r2SCAN, at 300 K with vibrations run on tetragonal Nb5Ge3 finished: volume at 300 K with vibrations by r2SCAN = 16.79 Å³ per atom
RPA, on RPBE's structures run on Y2Co3Ru3B4 [P6/mmm, #191], (10-10) slab, sites: 1 finished: adsorption energy of H in the RPA = -1.02 eV
HSE run on MgCd3(CO3)4 [R-3, #148] finished: calculated band gap with spin-orbit coupling = 5.02 eV
r2SCAN+U run on FeAlTiO5 [C2/m, #12] finished: bulk modulus = 188 GPa
HSE run on Ba2SrTeO6 [R-3, #148] finished: calculated least direct gap = 5.41 eV, calculated band gap with spin-orbit coupling = 5.29 eV
r2SCAN+rVV10 run on CsGaP [Immm, #71] finished: formation energy = -0.5 eV per atom
r²SCAN run on Ba5Cr5O14 [P-3m1, #164], face: (0 0 1) finished: surface energy of the lowest termination of (001) = 0.52 J/m², work function of the lowest termination of (001) = 1.79 eV
PBEsol, for its lowest face run on Ba2Sr6Ni [Fm-3m] finished: surface energy = 0.34 J/m², work function = 2.56 eV
r2SCAN+rVV10 run on CdZn2O3 [Cmc21, #36] finished: volume = 13 Å³ per atom
r²SCAN run on LaNi4Si [Cmmm, #65], (221) slab, without spin polarization finished: surface energy = 1.7 J/m²
HSE run on Ba3Ag2S4 [C2/m, #12] finished: complexity factor of the holes in HSE06 = 2.7, hole mass in HSE06, in the lightest direction = 0.54 mₑ, hole mass in HSE06, in the heaviest direction = 6.94 mₑ, least vertical distance from the holes' band to the next, near its edge, in HSE06 = 0.04 eV, assured complexity factor of the holes in HSE06 = 2.7, assured density-of-states mass of the holes in HSE06 = 2.30 mₑ
r²SCAN run on Bi10Mo3O24 [C2, #5], (100) slab finished: adsorption energy of H2O on a metal or metalloid ion = -0.56 eV, adsorption energy of NH3 on a metal or metalloid ion = -0.61 eV, adsorption energy of H2O on a metal or metalloid ion less that of NH3 = 0.05 eV
r²SCAN run on Zr6N5 [C2/m, #12], interstitial H atom (H_i) finished: binding energy of one added H atom = 0.39 eV, volume that one added H atom takes up = -0.5 Å³, change of the cell's net moment with one H atom added = 0.00 μB
r²SCAN run on InAlO3 [P63/mmc] finished: elongation of the equilibrium shape = 1.7, flatness of the equilibrium shape = 1, share of the equilibrium shape on its main form of face = 46 %, mean surface energy of the equilibrium shape = 1.378 J/m², formation energy of a 5 nm particle = -2.423 eV per atom, sphericity of the equilibrium shape = 0.90
r²SCAN run on YFe4Si2 [Pnnm] finished: density = 6.15 g/cm³, energy above competing phases = 31 meV/atom, cohesive energy = 4.98 eV/atom, states at Fermi level = 0.42 per eV per atom
r²SCAN run on Ag3Sn3Ge2P6 [I-43m], neutral Ag vacancy finished: change of the net moment by a vacancy = 0.00 μB
r²SCAN run on SrPd2In [P63/mmc, #194], (10-13) slab finished: work function = 3.5 eV
r²SCAN run on SbAsSe3 [P21/c] finished: bulk modulus = 13 GPa
r²SCAN run on Ti13Pb3 [Pmm2, #25] (remark: the magnetic order is undecided) finished: net magnetic moment = 0.0 μB per atom
r2SCAN+rVV10 run on InTa2Se4 [P63/mmc, #194] finished: formation energy = -0.8 eV per atom
r2SCAN+U run on MgVSi2O6 [C2/c, #15] finished: density = 3.65 g/cm³, energy above competing phases = 18 meV/atom
r2SCANh run on Zn16Se15I [Cm] finished: net magnetic moment = 0.0 μB per atom
r2SCAN+rVV10 run on P [C2/m], (010) surface finished: surface energy = 0.1 J/m²
r²SCAN run on La5Ga3F [P4/ncc, #130], without spin polarization finished: calculated band gap = 0.0 eV